Calculated properties

At the MACE-MPA-0 (machine-learned potential) level, a Cl-for-Se substitution in Mo$_{3}$TaS$_{6}$Se$_{2}$ in No. 187 (1/8 substitution) (remark: doubtful: it includes the strain energy of another functional's geometry) shows a substitution energy of -0.62 eV.